Computed values

Task: estimate the PBEsol result for W substituting for Al at the Σ3 (112)[1-10] symmetric tilt grain boundary in CsCl-type NiAl (1.24 solute atoms per nm²) (remark: not checked against measurements).
Answer: segregation energy at the most favorable site relative to the corresponding bulk NiAl site, negative if segregating -0.13 eV